First-principles data

We ran r²SCAN+SOC on the (11-20) TaNbInC surface in P-6m2 (7.9 Å film) and found that its DOS within ~0.2 eV of EF is 0.625 states/eV per atom.
When the (101) ThAsS surface in P4/nmm (10.7 Å film) is calculated with HSE06 hybrid DFT (remark: doubtful), the DOS within ~0.2 eV of EF is 0.230 states/eV per atom.
We ran DFT (PBEsol) on a (11-20) film of Au2InSn (about 8 Å thick (on the ordered crystal's own axes), with Al for the outermost In) and found that its DOS within ~0.2 eV of EF is 0.307 states/eV per atom.
We ran DFT (PBEsol) on the (110) Ta3WMn2 surface in P4/mmm (8.7 Å film) and found that its DOS within ~0.2 eV of EF is 0.907 states/eV per atom.
We ran r2SCAN meta-GGA on LaTaSi3 in P63/mmc and found that its DOS within ~0.2 eV of EF is 0.422 states/eV per atom.
When the (100) surface of YZn2Ga2 in P4/nmm (6.1 Å film) is calculated with HSE12s (remark: doubtful: the cells may differ in a second way, such as a distortion that only some of them made, so their differences needn't come from the stated change), the DOS within ~0.2 eV of EF is 0.271 states/eV per atom.
When YCu4Zn2 in I4/mmm is calculated with vdW-DF3-opt1, the DOS within ~0.2 eV of EF is 0.466 states/eV per atom.
When TaNiGa in P-62m is calculated with r²SCAN+rVV10, the DOS within ~0.2 eV of EF is 0.409 states/eV per atom.
We ran PBEsol+D3 on the (100) BaZn2Si2 surface in I4/mmm (6.7 Å film) and found that its DOS within ~0.2 eV of EF is 0.420 states/eV per atom.
We ran DFT (PBEsol) on the (010) surface of Pt2Cu in Cmcm (11.5 Å film) and found that its DOS within ~0.2 eV of EF is 1.457 states/eV per atom.
When the (001) Ag4Cu3 surface in C2/m (7.5 Å film) is calculated with HSE06 hybrid DFT (remark: doubtful), the DOS within ~0.2 eV of EF is 0.215 states/eV per atom.
We ran DFT (PBEsol) on Ti4Ru in R-3m and found that its DOS within ~0.2 eV of EF is 1.038 states/eV per atom, its Hill shear modulus is 68.81 GPa, its Young's modulus E in the Hill approximation is 179.2 GPa, its elastic modulus C11 is 236.0 GPa, its elastic modulus C12 is 109.7 GPa and its elastic modulus C13 is 98.91 GPa.
When the (010) surface of Ti3Ru in Immm (6.7 Å film) is calculated with rMS-RPBEl, the DOS within ~0.2 eV of EF is 1.347 states/eV per atom.
When the (110) AgZnTe2 surface in I-42d (8.8 Å film) is calculated with PBEsol+D3, the DOS within ~0.2 eV of EF is 0.669 states/eV per atom.
We ran mBEEF on Ta5Mo4 in I4/mmm and found that its DOS within ~0.2 eV of EF is 0.676 states/eV per atom.
When the (100) TiCo5 surface in Cmmm (7.0 Å film) is calculated with r2SCAN meta-GGA (remark: doubtful), the DOS within ~0.2 eV of EF is 0.767 states/eV per atom, the spin polarisation of the electronic states near the Fermi level is -40.83 % and the largest single-site spin moment (m_max) is 1.947 Bohr magnetons.
When TaPt2 in I4/mmm is calculated with rMS-RPBEl, the DOS within ~0.2 eV of EF is 0.398 states/eV per atom and the Fermi velocity averaged over the Fermi surface is 5.205 10⁵ m/s.
We ran DFT (PBEsol) on a (001) slab of lanthanum cobaltite (LaCoO3) in Pnma (10.8 Å film) and found that its DOS within ~0.2 eV of EF is 0.636 states/eV per atom, its spin polarisation of the electronic states near the Fermi level is -69.78 % and its largest single-site spin moment (m_max) is 1.597 Bohr magnetons.
We ran r2SCAN meta-GGA on the (001) WVO4 surface in P-421m (11.1 Å film) and found that its DOS within ~0.2 eV of EF is 0.112 states/eV per atom and its spin polarisation of the electronic states near the Fermi level is 67.25 %.
When a (001) film of TiPtAu (about 8 Å thick (on the ordered crystal's own axes)) is calculated with DFT-LDA, the DOS within ~0.2 eV of EF is 0.946 states/eV per atom.
We ran r²SCAN+SOC on the (100) β-tungsten diphosphide surface (6.3 Å film) and found that its DOS within ~0.2 eV of EF is 0.608 states/eV per atom.
We ran r2SCAN meta-GGA on a thin (001)-oriented layer of TiPdP (about 11 Å thick (on the ordered crystal's own axes)) and found that its DOS within ~0.2 eV of EF is 0.825 states/eV per atom.
We ran DFT-LDA on the (110) surface of TaMoNiAl in F-43m (4.3 Å film) and found that its DOS within ~0.2 eV of EF is 0.740 states/eV per atom.
When a (110) film of Ca3Mg2Al (about 11 Å thick, with Ba for the outermost Ca) is calculated with DFT (PBEsol), the DOS within ~0.2 eV of EF is 0.840 states/eV per atom.